Simulation summary

vdW-DF2 predicts that SiHMe3 adsorbed on W(110), with half a layer of O in threefold hollows (2×1) (intact molecule, surface coverage 0.88 nm^-2) has a shortest bond from adsorbate H to surface W of 2.07 Å.